Formula  Space group  Case  Theory  Remark  Result
Hf substituting for Si near the interface between HfO₂ and Si(001)  -  1.3 Å into the Si from interface 2, the lower (001) face of Si against HfO2, at a site bonded to 4 Si  HSE06  one site in one model; shallow levels aren't counted; includes a wider rearrangement of the stack; its depth differs with its charge  equilibrium trap charge state with EF at Ev of Si 2 e; stable charge state at the Si CBM -2 e
non-crystalline SiO₂ carrying 4.1 OH per nm² of surface  -  V atom (in C3H7O2V; bonded to 2 O, and to 2 O of the surface) of the adsorbed product of the step O-H* + O-VO(OiPr)2* → (O)2VO(OiPr)* + iPrOH (earlier: VO(OiPr)3 binds at O-H and loses OiPr as iPrOH), θ = 0.69 nm⁻²  r2SCAN on r2SCAN+rVV10 geometries  one small patch, and a learned potential made the glass; the surface is metastable, as it has a lower form; the product may have lower forms  initial-state Bader charge of V (no core hole) 2.20 e
SiFI₃/HfSi(210) adsorption system (Si-terminated surface, crystal axes chosen so that b < c < a)  -  -  detailed balance with unit sticking on RPBE//rev-vdW-DF2  the same calculation in rev-vdW-DF2 missed its lab check on binding energies; an adsorbate has partly split; some starts fell apart, so it may be short-lived  log10 of the desorption rate constant in s⁻¹ at 200 °C 2.9; log10 of the desorption rate constant in s⁻¹ at 300 °C 5.2; log10 of the desorption rate constant in s⁻¹ at 400 °C 6.7
InP  F4̄3m, #216  perfect 0° (screw) dislocation, Burgers vector 1/2⟨110⟩, line along ⟨110⟩, core structure: glide set, reconstructed with a double period, dipole array with cores 20 Å apart  dielectric-dependent r2SCAN hybrid on r2SCAN geometries  the same calculation in HSE06 missed its lab check  highest occupied electronic state referenced to the bulk valence band edge (bulk Eg = 1.5 eV) 0.14 eV; LUMO energy above the bulk valence-band edge, with a bulk bandgap of 1.5 eV 1.39 eV
acid-mediated hydrolysis of the silicon–chlorine bond by aqueous H₃O⁺ on a halogen-etched silicon surface modeled as a Si(SiH₃)₃–Cl cluster  -  no further explicit waters, etchant at 1 mol/L, direct path with no adduct  ωB97M-V/SMD//B3LYP-D4  this method missed its lab check; with so few waters the separated reactants lie too high, so the etchant seems too reactive  ΔG of the reactant complex vs. separated reactants (25 °C) 28.3 kJ/mol; ΔG(separated reactants → TS, 25 °C) for concerted Si–O formation, Si–Cl cleavage and H transfer 189.9 kJ/mol; Gibbs free energy of the product complex relative to the separated reactants at 25 °C 63.8 kJ/mol
amorphous 1:4:1 indium-gallium-zinc oxide  -  Ga atom (neighbours O at 1.78, 1.86 and 1.89 Å; H at 1.53 Å; nearest metal Zn at 3.21 Å; 1.53 Å from the defect) at an O vacancy holding one H (charge -1; as H on metal; the missing O was bonded to 3 Ga; nearest metals Ga at 1.6 Å, Ga at 1.7 Å, Ga at 2.1 Å, Ga at 3.4 Å and Ga at 3.5 Å)  r2SCAN  such values missed their lab check; a learned potential made the glass; metals trap two of the electrons, and in HSE06 such forms are almost never as stable as charge +1  ⁷¹Ga quadrupolar coupling constant C_Q -28.2 MHz; EFG tensor asymmetry 0.68
amorphous 1:3:2 indium-gallium-zinc oxide  -  O atom (of a hydroxyl; neighbours Ga at 2.05 Å (which has 3 O), Zn at 2.11 Å (4 O), In at 2.34 Å (6 O); H at 0.983 Å; 0.98 Å from the defect) at interstitial H (charge -1; as a hydroxyl; nearest metals Ga at 2.3 Å, Zn at 2.4 Å, Zn at 2.7 Å, In at 2.8 Å and Ga at 2.8 Å)  HSE06 on r2SCAN geometries  such values missed their lab check; a learned potential made the glass; metals trap two of the electrons, and in HSE06 such forms are almost never as stable as charge +1; includes a lasting rearrangement of the glass  ¹⁷O quadrupolar coupling constant C_Q -5.78 MHz; EFG tensor asymmetry 0.41
ferroelectric orthorhombic HfO₂  -  Hᵢ-La_Hf associate, charge 0, C1 symmetry, local vibrational mode: the highest of 2, mainly a stretch of O-H  RPBE at r2SCAN's lattice  -  harmonic vibrational frequency 3492 cm^-1
Si substituting for Ni at the coincidence interface of Si-terminated NiSi2(111) with N-terminated TiN(111)  -  substitution on the most open Ni site at one antisite atom per 0.88 nm², 7:12 surface-cell supercell, twisted 10.9°, TiN strained by -2.8% and -2.8%  r2SCAN  not checked against measurements; an idealized interface, with no sites tried inside the TiN  energy change on moving the solute from a substitutional site in bulk NiSi₂ to the segregation site -1.54 eV
the reaction Ni(acac)* → Ni* + acac* on Al-terminated NiAl(100)  -  acac: acetylacetonate  harmonic transition-state theory on rev-vdW-DF2  this method missed its lab check on barriers; the saddle is mainly another motion than the bond's breaking  log10 of the forward rate constant in s⁻¹ at 200 °C 10.3; log10 of the forward rate constant in s⁻¹ at 300 °C 10.7; log10 of the forward rate constant in s⁻¹ at 400 °C 11.0; log10 of the reverse reaction rate per site in s⁻¹ at unit coverages and 300 °C 7.6
NiSi  Pnma, #62  free-standing (100) nanofilm (thickness 1.28 nm), atomic layers: 20, termination: Si on Ni (both surfaces), as-cut outer layer spacing: 0.87 Å, adsorbate: O (ordered, top surface), coverage: 5.4 atoms/nm², temperature: 300 K, current direction: [010]  RPBE on rescaled r2SCAN geometries  not checked against measurements  ballistic conductance per unit width at E − EF = -0.2 eV 9.14 G₀/nm; ballistic conductance per unit width at E − EF = -0.1 eV 8.85 G₀/nm; ballistic conductance per unit width at E − EF = +0.1 eV 7.76 G₀/nm; ballistic conductance per unit width at E − EF = +0.2 eV 8.57 G₀/nm
transition state for the gas-phase protolysis reaction In(CH₃)Cl₂ + HCl → InCl₃ + CH₄  -  singlet PES  ωB97X-D3(BJ)  -  In···C separation in the bond undergoing cleavage 2.25 Å; MBO(In–C) for the breaking bond 0.71; H···Cl separation in the bond undergoing cleavage 1.52 Å; MBO(H–Cl) for the breaking bond 0.53; forming In–Cl bond length 2.57 Å; BO_Mayer(In–Cl) of the forming bond 0.49
NiSi₂  Fm3̄m, #225  Co diffusion by exchange with a vacancy, substitutional on the Ni site, paired with V_Ni  PBEsol on r2SCAN geometries  not checked against measurements; an upper bound; activation energies built on it missed their lab check  migration barrier in all three dimensions 3.80 eV; peak energy of the highest impurity–vacancy exchange step, measured from the most strongly bound impurity–vacancy pair 3.79 eV
gas-phase protolysis Rh(Me-amd)(CO)₂ + PH₃ → Rh(PH₂)(CO)₂ + HMe-amd  -  HMe-amd: N,N'-dimethylacetamidine, Me-amd: N,N'-dimethylacetamidinate  ωB97X-D3(BJ)  -  entropy change from separated reactants to the transition state on the singlet potential energy surface at 298 K and 1 bar -161.8 J/(mol K); ZPE correction to the singlet barrier height measured from the isolated reactants 1.6 kJ/mol
2H-AlN  -  Vac_N-Si_Al associate, total spin moment of 0 μB in the -2 charge state and 1 μB in the -3 charge state  DD-r2SCAN  one charge is never the lowest (negative U); such values missed their lab check  Franck–Condon relaxation energy in charge state -2 after a vertical transition from charge state -3 1.07 eV; Franck–Condon relaxation energy in charge state -3 after a vertical transition from charge state -2 1.26 eV
a-SiBCN containing 8 at.% H (Si₂₈B₂₄N₅₄C₈H₁₀ cell)  -  reaction B-N + CH3OH → B-OCH3 + H-N of one molecule with one B-N bond, for one 1.43 Å bond taken as typical, between an attacked B with 2 N and 1 C nearest neighbours and a leaving N with 2 B and 1 Si at 107° and 120° to the bond  r2SCAN+rVV10  this method missed its lab check on reaction energies; the glass is a bond-switching model; other bonds change too; this glass's gap and easiest reactions may be those of defects; the attacked bond doesn't fully break  reaction Gibbs energy at 25 °C and 1 bar partial pressure of each gas 0.40 eV; reaction Gibbs energy at 400 °C and 1 bar partial pressure of each gas 1.19 eV; reaction Gibbs energy at 900 °C and 1 bar partial pressure of each gas 2.20 eV
clean β-Ga₂O₃(010) slab  -  F atom (bonded to Ga of the surface) of reacted hexafluorobutadiene (split into F (on Ga) and C4F5 (on Ga and O)), θ = 0.73 nm⁻²  HSE06 ΔSCF on r2SCAN+rVV10 geometries  its lab check passed, but had no case like this; the surface is metastable, as it has a lower form; other products may be lower  EB(F 1s) (adsorbate-free surface E_vac = 0, calibrated to one experimental line) 689.80 eV
interstitial O in non-crystalline Ga-Zn oxide of metal ratio Ga:Zn = 1:5  -  site in which it sits as a peroxide ion with charge 0, the two O atoms having Zn neighbours at 2.02, 2.03, 2.10 Å and at 1.96, 2.16 Å respectively, Fermi level at E_CBM, μ_O = ½E_tot(O₂)  HSE06  a learned potential made the glass; not checked against measurements, and a related check on crystals missed; one site in one model; a lower form exists; includes a lasting rearrangement of the glass  formation energy in charge state -2 -1.30 eV
[VO(H₂O)₅]²⁺ + C₂H₆O₇P₂²⁻ = [VO(C₂H₆O₇P₂)(H₂O)₃] + 2 H₂O (aqueous)  -  ligand, in any protonation state: 1-hydroxyethane-1,1-diphosphonate  PBE0-D3(BJ)/SMD//B3LYP-D4 with no outer waters  the same calculation in ωB97M-V/SMD missed its lab check; the method's mean absolute error on like measurements is 10.0 log units  log10 K_assoc at T = 25 °C 21.1
diamond (C)  -  Al_C-Al_C associate, lowest-energy configuration for each charge state  DD-r2SCAN  -  defect relaxation volume for q = 0 16.2 Å3; dE_f/dε for biaxial strain in the (001) plane, tension positive, q = 0 -849 meV/%; minimum ∂E_form/∂ε over orientations, uniaxial tension along [110] with lateral relaxation, charge state 0 -564 meV/%; strain sensitivity of the defect formation energy under [110] uniaxial tensile stress, signed maximum over orientations (q = 0) -276 meV/%
reaction NiCp(NO)* → Ni(cyclo[CCHCHCHCH])(NO)* + H* on Ni-terminated δ-Ni2Si(100) (axes b < a < c) precovered with 4.8 I per nm²  -  simulation cell of 1.05 nm² in the surface plane  RPBE//rev-vdW-DF2  the reactant is unbound in this method, so this means little  barrier height from the adsorbed reactant to the transition state 1.11 eV
amorphous In-Ga oxide (In:Ga = 1:5)  -  In atom (bonded to 6 O; 3.67 Å from the defect) at an O vacancy holding two H (charge 0; as two H on metals; the missing O was bonded to 3 Ga; nearest metals Ga at 2.0 Å, Ga at 2.1 Å, Ga at 2.5 Å, Ga at 3.4 Å and In at 3.5 Å)  r2SCAN  such values missed their lab check, which had only other elements; a learned potential made the glass  ¹¹⁵In nuclear quadrupole coupling constant (C_Q) -259 MHz; EFG tensor asymmetry 0.72
free-standing Hf₀.₅Zr₀.₅O₂ slab (parent phase: polar orthorhombic Pca21, orientation: (101), cation layers: 8)  -  polar axis c, Hf and Zr in alternating planes, 1 O²⁻ added on the positive face and 1 O²⁻ removed from the negative face per 37 Å² cell  r2SCAN on r2SCAN+rVV10 geometries  not checked against measurements; includes the effect of the field from its faces' net charge; the bare film is only metastable; it may have no barrier to the lower form; only metastable  surface charge-pair formation energy E_f with respect to the clean film (per pair, negative when favoured) 0.607 eV
CO₂ at Al-terminated ZrAl₃(110) (D0₂₃ phase)  -  -  rev-vdW-DF2  -  shortest O–Al bond length between adsorbate and surface 1.86 Å; shortest C–Al bond length between adsorbate and surface 2.37 Å; shortest C–Zr bond length between adsorbate and surface 2.47 Å; O–C bond distance in the adsorbate 1.31 Å
Mo₃Si  Pm3̄n, #223  Ta_Mo center  optB86b-vdW on r2SCAN geometries  not checked against measurements  heat of solution of tantalum (references: bulk Ta and bulk Mo) -0.20 eV
zincite (OZn)  -  S_O-Cu_Zn associate, charge 0, spin 1/2, about Cs symmetry, nucleus: Zn with 3 O at 1.96 Å and 1 S at 2.25 Å, 3.66 Å from the atom with the most spin, mean of 2 alike  DD-PBE0 on HSE06 geometries  the isotropic part lacks core polarization  a_iso(⁶⁷Zn) -2.27 MHz; axial component (A∥ − A_iso)/2 of the ⁶⁷Zn hyperfine tensor -0.21 MHz
InGaAs2  -  recoiling In atom, CuAu-ordered zinc blende structure, bonded to 4 As, 144-atom cell at 0 K, kicked along [-0.52 -0.3 1], 24° from pointing at a bonded neighbour, on a line that passes 1.1 Å from the As atom 2.4 Å ahead  r2SCAN molecular dynamics  -  highest kinetic energy reached by any atom except the primary knock-on atom after a recoil of 17.2 eV 8.1 eV
O interstitial in low-density amorphous InGaZnO₄ (5.53 g/cm³)  -  at a site where it rests at charge 0 as a peroxide ion, with O bonded to Zn at 1.89 Å, In at 2.10 Å, and O bonded to Ga at 1.88 Å, Zn at 2.13 Å  HSE06 (relaxed in HSE06)  a learned potential made the glass; not checked against measurements, and a related check on crystals missed; one site in one model  Ec − ε(0/1-) 1.01 eV; ε(0/2-) − Ev 1.38 eV; ε(0/1-) − Ev 1.47 eV
a-Ta₃N₅  -  reaction Ta-N + HBr → Ta-Br + H-N of one molecule with one Ta-N bond, product state for one 1.93 Å Ta–N bond chosen for a low-energy transition state, attacked Ta bonded to 6 N, leaving N bonded to 2 Ta with a bond angle of 145°  r2SCAN+rVV10  a learned potential made the glass; other bonds change too; the molecule falls apart with no barrier; the attacked bond doesn't fully break  Ta–N distance (attacked atom to leaving atom) 2.20 Å; Ta···Br separation of the attacked centre and the guest molecule's Br 2.68 Å; Br–H distance (Br from the molecule, H the transferred atom) 2.31 Å; r(leaving N···transferred H) 1.04 Å
monoclinic O₂Zr  -  Ta_Zr-Cl_O associate, charge +1, spin 1/2, on the O site with 3 Zr at a mean 2.09 Å, about C1 symmetry, nucleus: Zr with 7 O at 2.05 to 2.26 Å, 3.49 Å from the atom with the most spin  DD-PBE0 on HSE06 geometries  hardly checked against measurements for such a metal; the isotropic part lacks core polarization  Zr-91 spin-dipolar hyperfine constant A_dip (A∥ = A_iso + 2A_dip) 0.60 MHz
initially bare tetragonal SrTiO3(001), SrO-ended, after replacing 9.9 O per nm² by S  -  reaction O(surface) + 1/2 S2(g) → S(surface) + 1/2 O2(g), lateral cell area of 1.21 nm²  RPBE//r2SCAN+rVV10  not checked against measurements; the slab may be too thin; this coverage is unstable against its neighbours, or a lower structure was missed  mean reaction energy between zero coverage and this coverage 1.73 eV
Si diffusion along the Σ9 (221)[11̄0] STGB in fcc Ir  -  -  r2SCAN  this method missed its lab check  diffusion activation energy along [11̄0], including any defect formation 0.98 eV; diffusion activation energy along [114̄], including any defect formation 2.90 eV; change in diffusion activation energy from bulk to boundary (direction of lowest activation energy) -2.24 eV; Qgb − Qv + E_seg (minimum over directions, E_seg < 0 for segregation) -2.94 eV